Cr3Mn (Immm, #71) by r²SCAN → lightness in the CIE L*a*b* color space 70, a* 3, CIE 1976 b* coordinate -6, CIELAB chroma C* 7
Ca5CuIn4 (P4/mmm, #123) by r²SCAN → lightness in the CIE L*a*b* color space 80, a* 6, CIE 1976 b* coordinate 3, CIELAB chroma C* 7